First-principles data

With HSE06 on r2SCAN+rVV10 geometries, we obtain for o-HfO2 (Pbcn) (on a (001) polar-phase template at +1% epitaxial strain, each phase in its own minimum-energy orientation) (remark: not checked against measurements) a total energy relative to the ferroelectric orthorhombic (Pca2_1) film of 28.4 meV per formula unit.

Calculations on Gd-doped monoclinic Hf0.5Zr0.5O2 (P21/c) with Gd on 6.25% of cation sites and charge-compensating vacancies on 1.56% of O sites (epitaxially strained to the (001) plane of the polar phase at -3% biaxial strain, in its own lowest-energy orientation, single Hf15Zr15Gd2O63 SQS) with PBEsol (remark: not checked against measurements) yield a total energy relative to the ferroelectric orthorhombic (Pca2_1) film of -23.7 meV per formula unit.

Calculations on ZrO2 (monoclinic, P21/c) (on a (111) polar-phase template at +3% epitaxial strain, each phase in its own minimum-energy orientation) with HSE06 on r2SCAN+rVV10 geometries (remark: not checked against measurements) yield a total energy relative to the ferroelectric orthorhombic (Pca2_1) film of -51.0 meV per formula unit.

With r2SCAN+rVV10, we obtain for P42/nmc tetragonal ZrO2, Y on 6.25% of cation sites, compensating O vacancies on 1.56% of O sites (epitaxially strained to the (111) plane of the polar phase at -1% biaxial strain, in its own lowest-energy orientation, single Zr30Y2O63 SQS) (remark: this method missed its lab check) a total energy relative to the ferroelectric orthorhombic (Pca2_1) film of -5.3 meV per formula unit.

Calculations on Ge-doped tetragonal ZrO2 (P42/nmc) with 6.25% of the cation sites substituted (epitaxially strained to the (111) plane of the polar phase at -1% biaxial strain, in its own lowest-energy orientation, single Zr30Ge2O64 SQS) with HSE06 on r2SCAN+rVV10 geometries (remark: the same calculation in r2SCAN+rVV10 missed its lab check) yield a total energy relative to the ferroelectric orthorhombic (Pca2_1) film of -20.5 meV per formula unit.

Calculations on P42/nmc tetragonal HfO2, Al on 6.25% of cation sites, compensating O vacancies on 1.56% of O sites (epitaxially strained to the (111) plane of the polar phase at 0% biaxial strain, in its own lowest-energy orientation, single Hf30Al2O63 SQS) with r2SCAN+rVV10 (remark: this method missed its lab check; the tetragonal cell is distorted, and is tetragonal only on average) yield a total energy relative to the ferroelectric orthorhombic (Pca2_1) film of 21.5 meV per formula unit.

Calculations on Ti-doped tetragonal ZrO2 (P42/nmc) with 6.25% of the cation sites substituted (epitaxially strained to the (111) plane of the polar phase at +2% biaxial strain, in its own lowest-energy orientation, single Zr30Ti2O64 SQS) with LDA (remark: the same calculation in r2SCAN+rVV10 missed its lab check) yield a total energy relative to the ferroelectric orthorhombic (Pca2_1) film of -1.1 meV per formula unit.

With LDA, we obtain for Pca2₁ ZrO2 with 3.12% Sr on cation sites, compensated by vacancies on 1.56% of O sites (epitaxially strained to the (111) plane of the polar phase at -2% biaxial strain, in its own lowest-energy orientation, single Zr31SrO63 SQS) (remark: not checked against measurements) a total energy relative to the ferroelectric orthorhombic (Pca2_1) film of 0.0 meV per formula unit.

Calculations on Hf0.5Zr0.5O2 (monoclinic, P21/c) (epitaxially strained to the (001) plane of the polar phase at +3% biaxial strain, in its own lowest-energy orientation, single Hf16Zr16O64 SQS) with r2SCAN+rVV10 (remark: not checked against measurements) yield a total energy relative to the ferroelectric orthorhombic (Pca2_1) film of -105.2 meV per formula unit.

With LDA, we obtain for Mg-doped monoclinic ZrO2 (P21/c) with Mg on 3.12% of cation sites and charge-compensating vacancies on 1.56% of O sites (epitaxially strained to the (001) plane of the polar phase at +3% biaxial strain, in its own lowest-energy orientation, single Zr31MgO63 SQS) (remark: not checked against measurements) a total energy relative to the ferroelectric orthorhombic (Pca2_1) film of -103.0 meV per formula unit.

With LDA, we obtain for magnesium-doped Hf0.5Zr0.5O2, antipolar orthorhombic phase (Pbca), 3.12% of cation sites doped, 1.56% of oxygen sites vacant as compensation (epitaxially strained to the (001) plane of the polar phase at 0% biaxial strain, in its own lowest-energy orientation, single Zr16Hf15MgO63 SQS) (remark: not checked against measurements) a total energy relative to the ferroelectric orthorhombic (Pca2_1) film of -11.3 meV per formula unit.

Calculations on substoichiometric antipolar Pbca HfO2 missing 3.12% of its oxygen atoms, with the vacancies uncompensated (epitaxially matched to polar-phase (001) at 0% in-plane biaxial strain, oriented to minimize its own energy, Hf32O62 cell) with HSE06 on r2SCAN+rVV10 geometries (remark: not checked against measurements) yield a total energy relative to the ferroelectric orthorhombic (Pca2_1) film of -13.2 meV per formula unit.